a-InGaZnO4 (cooling rate 3 K/ps), O atom (bonded to 2 In and 1 Zn; 3.55 Å from the defect) at an O vacancy (charge +2; the missing O was bonded to 2 Ga and 2 Zn; nearest metals Ga at 2.1 Å, Zn at 2.2 Å, Zn at 2.3 Å, Ga at 2.3 Å and In at 3.4 Å) / HSE06 on r2SCAN geometries (remark: such values missed their lab check; a learned potential made the glass) / ¹⁷O quadrupolar coupling constant C_Q: 5.69 MHz